First-principles data

| crystal | symmetry | system | method | remark | result |
|---|---|---|---|---|---|
| intermetallic Ta2Ti3Ni | R-3m | - | mBEEF | - | density of states within about 0.2 eV of the Fermi level 1.004 states/eV per atom |
| Zr2Ti2SnSb | I4mm | on the lattice of Zr2Ti2BiSb | DFT (r2SCAN) | without LO-TO splitting | top optical phonon 288 cm⁻¹ |
| intermetallic Ti2TaSn | Cmcm | - | r²SCAN+SOC | - | volume 17.9 Å³ per atom |
| ordered Sr0.5Ca0.5S | R-3m | - | PET-MAD-S 1.6 (machine-learned potential) | - | volume 25.4 Å³ per atom |
| montroydite (mercury oxide) | - | +1% (001) biaxial strain | HSE06+D3 | without LO-TO splitting | top optical phonon 624 cm⁻¹ |
| silver copper scandium sulfide AgCuSc2S4 | I-42m | - | DFT-PBEsol | - | elastic Debye temperature 199.1 K |
| zirconium tungsten boride ZrW2B2 | I4/mmm | - | hybrid DFT (HSE06) | - | density of states within about 0.2 eV of the Fermi level 0.263 states/eV per atom |
| rhenium titanium molybdenum telluride ReTiMo2Te8 | Pmm2 | - | hybrid DFT (HSE06) | doubtful: the cells may be in different spin or electronic states, so their differences needn't come from the stated change | net moment 0.03 μB per atom |
| calcium ruthenium antimonide CaRu2Sb2 | I4/mmm | - | PET-OMat-S (machine-learned potential) | - | shear modulus (Hill average) 34.05 GPa; Young's modulus (Hill average) 89.89 GPa; elastic constant C11 146.1 GPa; elastic constant C12 66.77 GPa; elastic constant C13 51.21 GPa; elastic constant C33 123.8 GPa |
| smithsonite (zinc(II) carbonate) | - | -3% (11-20) biaxial strain | DFT-PBEsol | - | energy relative to the unstrained cell 12.05 meV/atom; mean in-plane stress, positive in tension -7.223 GPa |
| intermetallic Mo2Al | Fmmm | - | DFT-PBEsol | without LO-TO splitting | top optical phonon 348 cm⁻¹ |
| intermetallic Ti3Ir2PtAl3 | P-62m | - | hybrid DFT (HSE06) | - | energy of formation -1.05 eV per atom |
| Heusler TiFe2Al | - | - | DFT (r2SCAN) | - | energy of formation -0.28 eV per atom |
| scandium gold carbide ScAuC2 | Amm2 | - | DFT-PBEsol | without LO-TO splitting | top optical phonon 1428 cm⁻¹ |
| InGa3AsSb3 | R3m | (0001)-plane biaxial strain: -4.5%, cell clamped out of plane | hybrid DFT (HSE06) | - | calculated band gap 0.00 eV |
| Al7P3As4 | R3m | - | DFT-PBEsol | - | calculated band gap 1.15 eV |